Computed values

[r²SCAN+rVV10] magnesium selenite in Pnma, no. 62: magnetization M = 0.00 Bohr magnetons per atom
[PBE] Ta2LuB4 in Immm, no. 71: magnetization M = 0.00 Bohr magnetons per atom
[PBE] TiNa2Cl4 in Pbam, no. 55: magnetization M = 0.29 Bohr magnetons per atom
[r²SCAN] Lu2YbF8 in Cm, no. 8: magnetization M = 0.00 Bohr magnetons per atom
[r²SCAN+rVV10] Ba2AsH in P4/nmm: magnetization M = 0.00 Bohr magnetons per atom
[r²SCAN+U] GdFeO3-type bismuth manganite: magnetization M = 0.80 Bohr magnetons per atom; vs lab value: BiMnO3 (monoclinic perovskite, C2/c): saturation moment per atom = 0.72 μB
[r²SCAN] Ni2YGe2 in I4/mmm, no. 139: magnetization M = 0.00 Bohr magnetons per atom
[r²SCAN+rVV10] BaSn2O2(OH)2 in P21/m: magnetization M = 0.00 Bohr magnetons per atom
[r²SCAN] Al2Pd2La in P4/nmm, no. 129: magnetization M = 0.00 Bohr magnetons per atom
[PBE] C14 Mn2Hf in P6_3/mmc, no. 194: magnetization M = 0.39 Bohr magnetons per atom
[r²SCAN] Pt2NaAs2 in P2_1/m, no. 11: magnetization M = 0.00 Bohr magnetons per atom
[r²SCAN+U] Mn5Cu3O12 in Im-3, no. 204: magnetization M = 0.70 Bohr magnetons per atom
[r²SCAN+rVV10] NaLiMnSe2 in P3m1: magnetization M = 0.00 Bohr magnetons per atom
[r²SCAN] UPt2B in P6222: magnetization M = 0.00 Bohr magnetons per atom
[HSEsol] TaAgRb2S4 in Fddd, no. 70: magnetization M = 0.00 Bohr magnetons per atom
[r²SCAN] V4Hf2H11 in R3, no. 146: magnetization M = 0.00 Bohr magnetons per atom